AcNbO4 (space group I41/a) was studied in r²SCAN, where its Nb–O nearest-neighbor distance equals 1.86 Å and its Ac–O nearest-neighbor distance equals 2.60 Å.